First-principles data

AgMgF₅ in Imma
functional: r2SCAN
density: 3.42 g/cm³
energy above competing phases: 50 meV/atom
cohesive energy: 3.54 eV/atom

AgZnScTe₃ in R3m
functional: r2SCAN
density: 5.72 g/cm³
energy above competing phases: 27 meV/atom
cohesive energy: 3.32 eV/atom